Calculated properties

r²SCAN+rVV10 predicts that ScSe2S [Cmcm] has a hyperbolic bandwidth of 1.95 eV and a mean imaginary part of the interband dielectric function from 800 to 2500 nm of 11.
DFT (r2SCAN) predicts that ScGa2 [I41/amd] has a hyperbolic bandwidth of 0.00 eV and a mean imaginary part of the interband dielectric function from 800 to 2500 nm of 49.
DFT (r2SCAN) gives BaSrRuO4 [I4mm] a hyperbolic bandwidth of 0.89 eV and a mean imaginary part of the interband dielectric function from 800 to 2500 nm of 0.10.
DFT (r2SCAN) gives CaPtAuIn2 [P4/nmm] a hyperbolic bandwidth of 0.00 eV and a mean imaginary part of the interband dielectric function from 800 to 2500 nm of 44.
DFT (r2SCAN) gives Mg4Sn5 [I4/mmm] a hyperbolic bandwidth of 0.00 eV and a mean imaginary part of the interband dielectric function from 800 to 2500 nm of 86.
DFT (r2SCAN) gives YZn2Si2 [I4/mmm] a hyperbolic bandwidth of 0.00 eV and a mean imaginary part of the interband dielectric function from 800 to 2500 nm of 29.
DFT (r2SCAN) gives LaRuZn2 [C2/c] a hyperbolic bandwidth of 0.00 eV and a mean imaginary part of the interband dielectric function from 800 to 2500 nm of 30.
DFT (r2SCAN) predicts that Au4InGaBi2 [P2/m] has a hyperbolic bandwidth of 0.00 eV and a mean imaginary part of the interband dielectric function from 800 to 2500 nm of 50.
DFT (r2SCAN) predicts that Sc4Pt2AgGa [R-3m] has a hyperbolic bandwidth of 0.00 eV and a mean imaginary part of the interband dielectric function from 800 to 2500 nm of 31.
DFT (r2SCAN) predicts that Sc5NiAl4 [P4/mmm] has a hyperbolic bandwidth of 0.00 eV and a mean imaginary part of the interband dielectric function from 800 to 2500 nm of 26.
DFT (r2SCAN) predicts that SrCa2Cu2 [P4/mbm] has a hyperbolic bandwidth of 0.00 eV and a mean imaginary part of the interband dielectric function from 800 to 2500 nm of 35.
DFT (r2SCAN) gives CaPt3Si [I4mm] a hyperbolic bandwidth of 0.00 eV and a mean imaginary part of the interband dielectric function from 800 to 2500 nm of 35.
DFT (r2SCAN) gives YIn5 [Cmmm] a hyperbolic bandwidth of 0.00 eV and a mean imaginary part of the interband dielectric function from 800 to 2500 nm of 76.
r²SCAN+rVV10 predicts that Sr2NiRhGe2 [Ibam] has a hyperbolic bandwidth of 0.00 eV and a mean imaginary part of the interband dielectric function from 800 to 2500 nm of 25.
DFT (r2SCAN) predicts that LaPtZnGe2 [I-4m2] has a hyperbolic bandwidth of 0.00 eV and a mean imaginary part of the interband dielectric function from 800 to 2500 nm of 26.
DFT (r2SCAN) gives Cu3Zn2 [Fdd2] a hyperbolic bandwidth of 0.00 eV and a mean imaginary part of the interband dielectric function from 800 to 2500 nm of 30.
DFT (r2SCAN) gives Sr2Ir4SnSb3 [P-4m2] a hyperbolic bandwidth of 0.00 eV and a mean imaginary part of the interband dielectric function from 800 to 2500 nm of 37.
DFT (r2SCAN) predicts that Au2SiBi [R-3m] has a hyperbolic bandwidth of 0.00 eV and a mean imaginary part of the interband dielectric function from 800 to 2500 nm of 47.
DFT (r2SCAN) gives LaNi4Pt [Cmmm] a hyperbolic bandwidth of 0.00 eV and a mean imaginary part of the interband dielectric function from 800 to 2500 nm of 40.
DFT (r2SCAN) predicts that Fe5NiSi2 [P-4m2] has a hyperbolic bandwidth of 0.00 eV and a mean imaginary part of the interband dielectric function from 800 to 2500 nm of 17.
DFT (r2SCAN) predicts that Sr2NiIr3Sn4 [P-4m2] has a hyperbolic bandwidth of 0.00 eV and a mean imaginary part of the interband dielectric function from 800 to 2500 nm of 40.
DFT (r2SCAN) predicts that LaNi5Sn2 [Immm] has a hyperbolic bandwidth of 0.00 eV and a mean imaginary part of the interband dielectric function from 800 to 2500 nm of 46.
DFT (r2SCAN) gives Y3Ru2Zn9 [Immm] a hyperbolic bandwidth of 0.00 eV and a mean imaginary part of the interband dielectric function from 800 to 2500 nm of 47.
DFT (r2SCAN) predicts that Sr2Pd3Sn2 [C2/m] has a hyperbolic bandwidth of 0.12 eV and a mean imaginary part of the interband dielectric function from 800 to 2500 nm of 30.
DFT (r2SCAN) predicts that Mg2NiIn [P4/mmm] has a hyperbolic bandwidth of 0.00 eV and a mean imaginary part of the interband dielectric function from 800 to 2500 nm of 49.
DFT (r2SCAN) gives Sr2LaZn3 [Cmmm] a hyperbolic bandwidth of 0.00 eV and a mean imaginary part of the interband dielectric function from 800 to 2500 nm of 35.
DFT (r2SCAN) predicts that Dy2B4C [Immm] has a hyperbolic bandwidth of 0.00 eV and a mean imaginary part of the interband dielectric function from 800 to 2500 nm of 19.
DFT (r2SCAN) predicts that Zn11InGa [C2/m] has a hyperbolic bandwidth of 0.00 eV and a mean imaginary part of the interband dielectric function from 800 to 2500 nm of 90.
DFT (r2SCAN) predicts that SrMg2Cd4 [I4/mmm] has a hyperbolic bandwidth of 0.00 eV and a mean imaginary part of the interband dielectric function from 800 to 2500 nm of 53.
DFT (r2SCAN) predicts that Ba3MgZn2 [P4/mmm] has a hyperbolic bandwidth of 0.00 eV and a mean imaginary part of the interband dielectric function from 800 to 2500 nm of 23.
DFT (r2SCAN) gives Mg3PdAg2 [P4/mmm] a hyperbolic bandwidth of 0.00 eV and a mean imaginary part of the interband dielectric function from 800 to 2500 nm of 22.
DFT (r2SCAN) gives Ca2LaRh [Pnma] a hyperbolic bandwidth of 0.00 eV and a mean imaginary part of the interband dielectric function from 800 to 2500 nm of 34.